CaHgO2 (P63/mmc) by PBEsol => average electron effective mass 0.56 m0
Ca1 Cl3 P1 Zn2 (Pm) by r²SCAN => average electron effective mass 0.29 m0
Ga2Al2PSb3 (Fmm2) by LDA => average electron effective mass 0.13 m0
Ga3Al2P2Sb3 (R3m) by MS0 (remark: doubtful) => average electron effective mass 0.20 m0
Hf3 Pt2 Ru2 Sb4 Ti1 (C2) by PBEsol => average electron effective mass 0.57 m0
Ag2 Cl6 Pb1 Sn1 (R3) by PBEsol => average electron effective mass 0.94 m0
Al1 Rb1 S2 (C2/c) by r2SCAN-L => average electron effective mass 0.35 m0
As1 Cu1 O1 Si1 (R3m) by HSE06 => average electron effective mass 0.32 m0